Al3Hg2 (space group P-3m1) by HSE06 -> ΔEf 0.21 eV per atom
CuPdAu7 (space group P-31m) by PBEsol -> N(E) within ~0.4 eV of EF 0.352 states/eV per atom
CaNiBr6 (space group R-3) by SCAN+rVV10 -> ΔEf -1.14 eV per atom
Al4NiPtCu2 (space group Pmmm) by optPBE-vdW (remark: doubtful: it includes the strain energy of another functional's geometry) -> energy difference ΔE with respect to the P4/mmm ordered configuration 9.380 meV atom⁻¹
Zn4SiGe3O12 (space group Cm), (010) in-plane biaxial strain of +3% by evGW0@r²SCAN -> calculated minimum direct energy gap 6.076 eV
Ga2Cd (space group I4/mmm) by SCAN (remark: doubtful) -> N(E) within ~0.2 eV of EF 0.391 states/eV per atom, mean magnitude of the group velocity on the Fermi surface 12.29 10⁵ m/s
Ni4PtPd2Co (space group P4/mmm) by LDA (remark: without LO-TO splitting) -> highest-frequency Γ mode without LO–TO splitting 271 cm-1
Al2Ru2Ce2C (space group C2/m) by PBEsol -> cell volume per atom 18.2 Å^3/atom